First-principles data

| Crystal | Space group | Case | Method | Remark | Result |
|---|---|---|---|---|---|
| TaMnIr2 | Pmmm | at 2 GPa | PBEsol | not the ground state | density of electronic states g(E) within roughly 0.4 eV on either side of the Fermi level 0.819 states/eV per atom; maximum spin magnetic moment on a single atom 1.989 Bohr magnetons |
| orthorhombic Hf3Rh5 | #55 | - | BLYP | - | density of electronic states g(E) within roughly 0.4 eV on either side of the Fermi level 0.480 states/eV per atom |
| tetragonal SnTiSe4 | #112 | at a pressure of 3 GPa | PBEsol | - | density of electronic states g(E) within roughly 0.4 eV on either side of the Fermi level 0.245 states/eV per atom |
| rhombohedral Ta7Ag6 | #166 | - | v2-sregTM | - | density of electronic states g(E) within roughly 0.4 eV on either side of the Fermi level 0.813 states/eV per atom |
| trigonal Sn6Ge5Pb | #156 | - | MS0 | - | density of electronic states g(E) within roughly 0.4 eV on either side of the Fermi level 0.197 states/eV per atom |
| tetragonal NiGa3 | #136 | - | PBEsol | - | density of electronic states g(E) within roughly 0.4 eV on either side of the Fermi level 0.425 states/eV per atom |
| La2Y3PdPt | P-1 | +0.75% biaxial strain in the (001) plane | vdW-DF-cx | - | density of electronic states g(E) within roughly 0.4 eV on either side of the Fermi level 1.205 states/eV per atom |
| orthorhombic Ta3O8 | #51 | - | HSE06 | - | density of electronic states g(E) within roughly 0.4 eV on either side of the Fermi level 0.316 states/eV per atom |